InGaZnO4 in the amorphous state, Zn atom (neighbours O at 1.98, 2.00 and 2.00 Å; H at 1.66 Å; nearest metal Zn at 2.66 Å; 1.66 Å from the defect) at an O vacancy holding two H (charge +2; as one H on metal and a hydroxyl; the missing O was bonded to 1 Ga and 3 Zn; nearest metals Zn at 1.8 Å, Zn at 1.9 Å, Zn at 2.7 Å, Ga at 3.1 Å and In at 3.4 Å); r2SCAN (remark: not checked against measurements; a learned potential made the glass; without the cell's charged background, about 0.2 eV higher per unit of positive charge; with the core hole its sign may differ); initial-state Zn 1s binding-energy shift (relative to its element's mean in the defect-free film): 0.86 eV; initial-state Zn 1s binding-energy shift (relative to the same atom without the defect): 0.67 eV